Calculated properties

PBEsol predicts that randomly placed Ga atoms on Al sites in RuAl [Pm-3m] (12% of Al sites, equivalent to 6.1 per 100 total lattice sites) has a mass density of 8.38 g/cc and a volume change relative to the perfect crystal with the same number of lattice sites (uncertainty at least 0.5 percentage points) of 0.1 %.

a collision-limit estimate on CCSD(T)//PBE0-D3(BJ) predicts that the gas-phase reaction [AlMe2(OMe)]2 → 2 AlMe2(OMe) (remark: not checked against measurements) has a log₁₀ of the upper-bound high-pressure-limit rate coefficient in s⁻¹ at 200 °C of -6.5, a log₁₀ of the upper-bound high-pressure-limit rate coefficient in s⁻¹ at 300 °C of -1.8 and a log₁₀ of the upper-bound high-pressure-limit rate coefficient in s⁻¹ at 400 °C of 1.5.

r2SCAN gives hydrogen in an interstitial position in GaSb (charge +1, atom: Ga with 1 H at 1.81 Å and 3 Sb at 2.62 Å, 1.8 Å from the defect) a ground-state q_Bader(Ga) of 0.38 e and a Ga Bader charge variation ΔQ with respect to the perfect lattice of 0.07 e.

RPBE predicts that in-plane diffusion of Mg in the Σ = 7 (321)[-111] symmetric tilt grain boundary of Rh (fcc) (remark: the same calculation in r2SCAN missed its lab check) has a total activation energy for diffusion along [-111] of 1.62 eV, a total activation energy for diffusion along [1-45] of 1.91 eV, an activation energy in the easiest direction minus the bulk value of -1.70 eV and a Qgb − Qv + E_seg (minimum over directions, E_seg < 0 for segregation) of -1.88 eV.

HSE06 on r²SCAN+rVV10 geometries predicts that a bilayer of ZrSSe (S-Zr-Se from the bottom) on ZrSSe (Se-Zr-S from the bottom) in AcB CaB stacking (anion positions in capital letters, lowest atomic plane first) (remark: not checked against measurements) has a V_top − V_bottom (mean electrostatic potential at each layer's atoms) of 4.3 mV.

PBE0-D3(BJ)/SMD//B3LYP-D4 predicts that the breaking of the germanium-germanium bond in GeH2(GeH3)-GeH3 (a molecular model of germanium) by the OH⁻ ion in water (no additional explicit H2O molecules, 1 mol/L etchant, associative route) (remark: this method missed its lab check; with so few waters the barrier may be far off; ωB97M-V's barriers for Ge and SiGe are far above those from measured etch rates) has a Gibbs free energy barrier at 25 °C (largest rise from the reactants or any preceding minimum) of 66.1 kJ mol⁻¹ and a lg(k/s⁻¹) per bond from Eyring theory at 25 °C and c(etchant) = 1 mol/L of 1.2.

HSE06 on r²SCAN+rVV10 geometries gives non-polar orthorhombic HfO2 (space group Pbcn) co-doped with 6.25 cat.% Ca and 6.25 cat.% W (no applied stress, one SQS realization with cell contents Hf28Ca2W2O64) (remark: not checked against measurements) an E_HOMO − E_HOMO(polar Pca2_1 phase), anion-aligned of -0.26 eV and a conduction band minimum relative to that of the polar Pca21 phase (aligned at the anions) of 0.14 eV.

PBEsol (partly with r²SCAN force constants) + T-matrix and Boltzmann transport predicts that hydrogen replacing selenium in ZnSe (defect charge +1, H in a relaxed off-site position, scattering by free carriers excluded, 1e20 defects per cm³) (remark: the same calculation in r2SCAN missed its lab check on dopants that give free carriers; the defect's scattering is probably a little low) has a lattice thermal conductivity reduction at 300 K of 49 % and an increase in inverse thermal conductivity at 300 K of 53 m K/kW.